DFT results

| Formula | Symmetry | Case | Method | Surface energy [J/m2] |
|---|---|---|---|---|
| tetragonal NbNiO4 | I4_1md | (110) face, slab thickness = 9.3 Å | MACE-MPA-0 (machine-learned potential) | 0.66 |